Simulation summary

- a layer of atomic F on the Si-terminated C49-TiSi2(021) surface, axes a < c < b, 4.9 F atoms/nm²: rev-vdW-DF2 (remark: this method missed its lab check on pure metals; the real surface would probably be partly covered by its own adatoms) average adsorption energy per F atom relative to HF(g) − ½ H2(g), negative if exothermic -1.29 eV